Computed values

transition-state theory on RPBE with r2SCAN+rVV10's prefactor predicts that a single Ti adatom on Cu(110) (remark: the same calculation in r2SCAN+rVV10 missed its lab check on barriers; the adatom is metastable, as it's lower once it enters or rearranges the surface; the prefactor is assumed, and may be tenfold off) has a kex per path, adatom ↔ surface atom (T = 25 °C) of 9.5e+10 s⁻¹.

transition-state theory on PBEsol with r2SCAN+rVV10's prefactor gives a single Mo adatom on the W(110) surface whose outermost layer is one-quarter Pd (remark: not checked against measurements; the added element's arrangement is assumed; the prefactor is assumed, and may be tenfold off) a kex per path, adatom ↔ surface atom (T = 25 °C) of 1.5e-05 s⁻¹, a kex per path, adatom ↔ surface atom (T = 100 °C) of 0.045 s⁻¹, a kex per path, adatom ↔ surface atom (T = 250 °C) of 430 s⁻¹ and a kex per path, adatom ↔ surface atom (T = 400 °C) of 69000 s⁻¹.

transition-state theory on PBEsol with r2SCAN+rVV10's prefactor predicts that a single Ru adatom on the Mo(110) surface whose outermost layer is one-quarter In (remark: not checked against measurements; the added element's arrangement is assumed; the prefactor is assumed, and may be tenfold off) has a kex per path, adatom ↔ surface atom (T = 25 °C) of 7.7e-21 s⁻¹, a kex per path, adatom ↔ surface atom (T = 100 °C) of 2.5e-14 s⁻¹, a kex per path, adatom ↔ surface atom (T = 250 °C) of 6.3e-07 s⁻¹ and a kex per path, adatom ↔ surface atom (T = 400 °C) of 0.0081 s⁻¹.